Calculated properties

When orthorhombic niobium oxide phosphate is calculated with r²SCAN, the mean Bader charge on niobium atoms is 3.02 e, the mean Bader charge on phosphorus atoms is 3.93 e and the mean Bader charge on oxygen atoms is -1.39 e. We ran r2SCAN+U on Tl2AlPu3O12 (C2/m) and found that its shortest Pu–O distance is 1.86 Å, its shortest Al–O distance is 1.89 Å and its shortest Tl–O distance is 2.88 Å. We ran r²SCAN on monoclinic BaPt2Ge2 (C2/m) and found that its electronic DOS at the Fermi energy is 0.31 per eV per atom. When tetragonal PdAu2Zn3 (P4/mmm) is calculated with r²SCAN, the energy width ΔE of the hyperbolic window is 0.00 eV and the average imaginary part of the interband relative permittivity (800–2500 nm) is 25. When tetragonal ordered YNi2Ge0.5Si1.5 (P-4m2) is calculated with r²SCAN, the partial DOS of Y 4d states at E_F per eV and Y atom is 0.60, the partial DOS of Ni 3d states at E_F per eV and Ni atom is 0.50, the partial DOS of Ge 4s states at E_F per eV and Ge atom is 0.019, the partial DOS of Ge 4p states at E_F per eV and Ge atom is 0.20 and the partial DOS of Si 3p states at E_F per eV and Si atom is 0.34. When orthorhombic Y2Pt4Zn3 (Cmce) is calculated with r²SCAN, the imaginary part of the dielectric constant due to interband transitions at 3 eV is 14 and the imaginary part of the dielectric constant due to interband transitions at 5 eV is 6.7. We ran r²SCAN on rhombohedral K4MgBr6 (R-3c) and found that its electronic band gap at the r2SCAN level without SOC is 4.91 eV. We ran r²SCAN on orthorhombic Hf2RhIr (Pmmn) and found that its theoretical E_gap with SO coupling is 0.00 eV. We ran r²SCAN on ScCoRuSi (F-43m) and found that its G-modulus is 111 GPa, its Young modulus is 283 GPa, its transverse contraction ratio is 0.27, its density ρ is 7.37 g/cc, its bulk modulus under hydrostatic loading is 205 GPa and its elastic anisotropy index Aᵁ is 0.11. We ran r²SCAN on monoclinic Sc2Ru2C3 (C2/m) and found that its absorption cross section per particle volume (C_abs/V) for a small sphere immersed in water, 400 to 700 nm is 16 μm²/μm³ and its absorption cross section per particle volume (C_abs/V) for a small sphere immersed in water, 700 to 1350 nm is 6.9 μm²/μm³. We ran r2SCAN+rVV10 on triclinic C19H17N3 (P-1) and found that its volume is 9.1 Å^3/atom. When rhombohedral potassium chromite (KCrO2) (R-3m) is calculated with r2SCAN+U, the bulk/shear modulus ratio is 1.59, the speed of longitudinal sound waves is 7.47 km/s, the S-wave velocity V_S is 4.37 km/s, the mean sound velocity v_m is 4.84 km/s, the θ_D is 629 K and the κ_L,min is 1.7 W/mK. We ran r²SCAN on trigonal K2Ti2Sn2O7 (P-3m1) and found that its electron eff. mass (ab plane) is 0.90 mₑ and its electron effective mass along [001] is 3.5 mₑ. When monoclinic CaV4S8 (Cm) is calculated with r²SCAN, the volume is 20.6 Å^3/atom. We ran r²SCAN on tetragonal ordered Hf0.5Ti2.5Ru2 (P4/mmm) and found that its G-modulus is 97.9 GPa, its Young modulus is 250 GPa, its transverse contraction ratio is 0.28, its density ρ is 8.88 g/cc, its bulk modulus under hydrostatic loading is 186 GPa and its elastic anisotropy index Aᵁ is 0.27. When tetragonal ordered Hg0.5Cd0.5At2 (P-4m2) is calculated with r2SCAN+rVV10, the volume is 43.3 Å^3/atom.